Simulation summary

At the PBE+U level, the aluminum tantalum oxide AlTaO₄ [Cm, monoclinic] (at the lattice parameters of VTaO₄) (remark: doubtful) shows a direction-averaged hole mass mh (harmonic mean) of 1.226 m_0.